| Compound | Space group | Case | Theory | Remark | Result |
|---|---|---|---|---|---|
| Ge5Si7 | Cm | ε_biax = +1% in the (001) plane | PBEsol | - | directional harmonic mean hole mass ⟨1/mh*⟩⁻¹ 0.162 mₑ |
| MgSiN2 | R3m | -1.5% biaxial strain in the (0001) plane | AM05 | doubtful | directional harmonic mean hole mass ⟨1/mh*⟩⁻¹ 0.850 mₑ |
| Ga3AlN4 | Pmm2 | - | PBEsol | doubtful | directional harmonic mean hole mass ⟨1/mh*⟩⁻¹ 0.461 mₑ |
| YIn2AlO6 | R3 | uniaxial strain ε = -0.8% along [0001] | r2SCAN | - | directional harmonic mean hole mass ⟨1/mh*⟩⁻¹ 2.236 mₑ; strain energy per atom 0.547 meV per atom; uniaxial stress (+ tensile, − compressive) -1.563 GPa |
| cesium hexabromoplatinate(IV) | Fm-3m | - | PBEsol | doubtful | directional harmonic mean hole mass ⟨1/mh*⟩⁻¹ 1.140 mₑ |
| BaPbHf2O6 | Pmm2 | - | LAK | doubtful | directional harmonic mean hole mass ⟨1/mh*⟩⁻¹ 1.686 mₑ |
| InGaAlP3 | P3m1 | +2% biaxial strain in the (0001) plane | PBE | - | directional harmonic mean hole mass ⟨1/mh*⟩⁻¹ 0.228 mₑ |
| Li2InBiS4 | C2/m | - | vdW-DF | - | directional harmonic mean hole mass ⟨1/mh*⟩⁻¹ 0.684 mₑ |
| TiSiC2 | P6_3mc | uniaxial strain ε = -1.5% along [1-100] | GLLB-SC | - | directional harmonic mean hole mass ⟨1/mh*⟩⁻¹ 0.779 mₑ |
| KScHf2O6 | Amm2 | - | mBJ | - | directional harmonic mean hole mass ⟨1/mh*⟩⁻¹ 2.101 mₑ |
| Cd2HfSiN4 | Pc | - | PBE | doubtful | directional harmonic mean hole mass ⟨1/mh*⟩⁻¹ 1.603 mₑ |
| Ga4InN5 | R-3m | ε_biax = -1% in the (0001) plane | PBEsol | doubtful | directional harmonic mean hole mass ⟨1/mh*⟩⁻¹ 0.616 mₑ |
| Pd3P2S8 | P-3m1 | +3% uniaxial strain along [1-100], other dimensions held | GLLB-SC | - | directional harmonic mean hole mass ⟨1/mh*⟩⁻¹ 1.634 mₑ |
| Ca2WTeO8 | I-4 | ε_biax = -3% in the (100) plane | r2SCAN | doubtful | directional harmonic mean hole mass ⟨1/mh*⟩⁻¹ 3.651 mₑ |
| Bi2S3 | - | sheet, +2% biaxial strain in its plane | PBEsol | - | directional harmonic mean hole mass ⟨1/mh*⟩⁻¹ 1.481 mₑ; strain energy per atom 3.590 meV per atom; mean in-plane 2D stress (positive = tensile) 0.734 N/m |
| B5P3As2 | R3m | - | SCAN | - | directional harmonic mean hole mass ⟨1/mh*⟩⁻¹ 0.277 mₑ |